First-principles data

With r²SCAN, we obtain for AgGaP2O7 (P21/c) a mean net atomic charge of Ag from Bader analysis of 0.77 e, a mean net atomic charge of Ga from Bader analysis of 2.15 e, a mean net atomic charge of P from Bader analysis of 3.89 e and a mean net atomic charge of O from Bader analysis of -1.53 e. With r²SCAN, we obtain for BaRhSn (P21/c) a mean net atomic charge of Ba from Bader analysis of 1.25 e, a mean net atomic charge of Rh from Bader analysis of -1.03 e and a mean net atomic charge of Sn from Bader analysis of -0.22 e. With r²SCAN, we obtain for ScHf2Ni2 (P4/mbm, No. 127) a mean net atomic charge of Sc from Bader analysis of 1.23 e, a mean net atomic charge of Hf from Bader analysis of 1.14 e and a mean net atomic charge of Ni from Bader analysis of -1.76 e. With r²SCAN, we obtain for Mg2Pd4Cu3 (C2/m, No. 12) a mean net atomic charge of Mg from Bader analysis of 1.60 e, a mean net atomic charge of Pd from Bader analysis of -0.75 e and a mean net atomic charge of Cu from Bader analysis of -0.06 e. Calculations on CsKThBr6 (P-31c) with r2SCAN+rVV10 yield a mean net atomic charge of Cs from Bader analysis of 0.87 e, a mean net atomic charge of K from Bader analysis of 0.86 e, a mean net atomic charge of Th from Bader analysis of 2.47 e and a mean net atomic charge of Br from Bader analysis of -0.70 e. With r2SCAN+rVV10, we obtain for Cs5TlI6 (C2/m, No. 12) a mean net atomic charge of Cs from Bader analysis of 0.81 e, a mean net atomic charge of Tl from Bader analysis of 0.62 e and a mean net atomic charge of I from Bader analysis of -0.78 e. With r²SCAN, we obtain for CeCr4Al8 (I4/mmm, No. 139) a mean net atomic charge of Ce from Bader analysis of 1.29 e, a mean net atomic charge of Cr from Bader analysis of -0.41 e and a mean net atomic charge of Al from Bader analysis of 0.04 e. Calculations on C24H16Cl4I2N4O4Ru2 (P-1, No. 2) with r2SCAN+rVV10 yield a mean net atomic charge of Cl from Bader analysis of -0.56 e. With r²SCAN, we obtain for TiV4W3 (P4/mmm) a mean net atomic charge of Ti from Bader analysis of 1.06 e, a mean net atomic charge of V from Bader analysis of 0.56 e and a mean net atomic charge of W from Bader analysis of -1.10 e. Calculations on SrGaGeH (P3m1, No. 156) with r²SCAN yield a mean net atomic charge of Sr from Bader analysis of 1.43 e, a mean net atomic charge of Ga from Bader analysis of 0.24 e, a mean net atomic charge of Ge from Bader analysis of -1.06 e and a mean net atomic charge of H from Bader analysis of -0.61 e. Calculations on MnAu3Zn2 (P4/mmm) with r²SCAN yield a mean net atomic charge of Mn from Bader analysis of 1.01 e, a mean net atomic charge of Au from Bader analysis of -0.74 e and a mean net atomic charge of Zn from Bader analysis of 0.61 e. Calculations on Ba3La2UN6 (C2/m, No. 12) with r²SCAN yield a mean net atomic charge of Ba from Bader analysis of 1.32 e, a mean net atomic charge of La from Bader analysis of 1.85 e, a mean net atomic charge of U from Bader analysis of 2.46 e and a mean net atomic charge of N from Bader analysis of -1.69 e. Calculations on CeHf3O8 (P1, No. 1) with r²SCAN yield a mean net atomic charge of Ce from Bader analysis of 2.42 e, a mean net atomic charge of Hf from Bader analysis of 2.73 e and a mean net atomic charge of O from Bader analysis of -1.33 e. With r²SCAN, we obtain for Sr2PdIn2 (C2/m, No. 12) a mean net atomic charge of Sr from Bader analysis of 1.33 e, a mean net atomic charge of Pd from Bader analysis of -1.24 e and a mean net atomic charge of In from Bader analysis of -0.71 e. Calculations on ZnSnTeO6 (P-31c, No. 163) with r²SCAN yield a mean net atomic charge of Zn from Bader analysis of 1.40 e, a mean net atomic charge of Sn from Bader analysis of 2.65 e, a mean net atomic charge of Te from Bader analysis of 3.47 e and a mean net atomic charge of O from Bader analysis of -1.25 e. With r²SCAN, we obtain for Ca5(O2)(PO4)3 (P63/m, No. 176) a mean net atomic charge of Ca from Bader analysis of 1.66 e, a mean net atomic charge of P from Bader analysis of 3.87 e and a mean net atomic charge of O from Bader analysis of -1.42 e. With r²SCAN, we obtain for MgCoGa4 (Pmma, No. 51) a mean net atomic charge of Mg from Bader analysis of 1.59 e, a mean net atomic charge of Co from Bader analysis of -0.83 e and a mean net atomic charge of Ga from Bader analysis of -0.19 e. Calculations on LaCrIrO6 (P-31c, No. 163) with r2SCAN+U yield a mean net atomic charge of La from Bader analysis of 2.30 e, a mean net atomic charge of Cr from Bader analysis of 1.95 e, a mean net atomic charge of Ir from Bader analysis of 2.21 e and a mean net atomic charge of O from Bader analysis of -1.08 e. With r2SCAN+rVV10, we obtain for AuSn4Te2Se (P2/m, No. 10) a mean net atomic charge of Au from Bader analysis of -0.86 e, a mean net atomic charge of Sn from Bader analysis of 0.73 e, a mean net atomic charge of Te from Bader analysis of -0.60 e and a mean net atomic charge of Se from Bader analysis of -0.88 e. With r2SCAN+U+rVV10, we obtain for Mn3Sb2O4I4 (Cmce) a mean net atomic charge of Mn from Bader analysis of 1.38 e, a mean net atomic charge of Sb from Bader analysis of 1.87 e, a mean net atomic charge of O from Bader analysis of -1.34 e and a mean net atomic charge of I from Bader analysis of -0.63 e. Calculations on K4Ag3Br10 (I4/mmm, No. 139) with r2SCAN+rVV10 yield a mean net atomic charge of K from Bader analysis of 0.88 e, a mean net atomic charge of Ag from Bader analysis of 0.65 e and a mean net atomic charge of Br from Bader analysis of -0.55 e. With r²SCAN, we obtain for Ca4Ag3Si (R-3m, No. 166) a mean net atomic charge of Ca from Bader analysis of 1.34 e, a mean net atomic charge of Ag from Bader analysis of -1.15 e and a mean net atomic charge of Si from Bader analysis of -1.94 e. With r2SCAN+rVV10, we obtain for Hg2SnSe4 (I-4) a mean net atomic charge of Hg from Bader analysis of 0.40 e, a mean net atomic charge of Sn from Bader analysis of 1.25 e and a mean net atomic charge of Se from Bader analysis of -0.51 e. With r²SCAN, we obtain for TaCo2Zn (Fm-3m, No. 225) a mean net atomic charge of Ta from Bader analysis of 1.11 e, a mean net atomic charge of Co from Bader analysis of -0.57 e and a mean net atomic charge of Zn from Bader analysis of 0.03 e. Calculations on Sr2AlRuO6 (Fm-3m, No. 225) with r²SCAN yield a mean net atomic charge of Sr from Bader analysis of 1.63 e, a mean net atomic charge of Al from Bader analysis of 2.60 e, a mean net atomic charge of Ru from Bader analysis of 2.12 e and a mean net atomic charge of O from Bader analysis of -1.33 e. With r²SCAN, we obtain for SnPO4 (C2/m) a mean net atomic charge of Sn from Bader analysis of 2.18 e, a mean net atomic charge of P from Bader analysis of 3.88 e and a mean net atomic charge of O from Bader analysis of -1.51 e. With r²SCAN, we obtain for Cr4As3P (Pmm2) a mean net atomic charge of Cr from Bader analysis of 1.02 e, a mean net atomic charge of As from Bader analysis of -0.97 e and a mean net atomic charge of P from Bader analysis of -1.17 e. With r2SCAN+rVV10, we obtain for RbHg2InCl8 (P-1) a mean net atomic charge of Rb from Bader analysis of 0.88 e, a mean net atomic charge of Hg from Bader analysis of 0.92 e, a mean net atomic charge of In from Bader analysis of 1.73 e and a mean net atomic charge of Cl from Bader analysis of -0.56 e. With r²SCAN, we obtain for YbAg2 (I4/mmm) a mean net atomic charge of Yb from Bader analysis of 1.36 e and a mean net atomic charge of Ag from Bader analysis of -0.68 e. Calculations on Rb2Li2CoO4 (P-1, No. 2) with r2SCAN+U yield a mean net atomic charge of Rb from Bader analysis of 0.84 e, a mean net atomic charge of Li from Bader analysis of 0.88 e, a mean net atomic charge of Co from Bader analysis of 1.66 e and a mean net atomic charge of O from Bader analysis of -1.28 e. With r2SCAN+rVV10, we obtain for Sr3InO (C2/m, No. 12) a mean net atomic charge of Sr from Bader analysis of 1.20 e, a mean net atomic charge of In from Bader analysis of -2.03 e and a mean net atomic charge of O from Bader analysis of -1.57 e. Calculations on Rb2SrZn2S4 (C2/m) with r2SCAN+rVV10 yield a mean net atomic charge of Rb from Bader analysis of 0.82 e, a mean net atomic charge of Sr from Bader analysis of 1.50 e, a mean net atomic charge of Zn from Bader analysis of 0.88 e and a mean net atomic charge of S from Bader analysis of -1.23 e.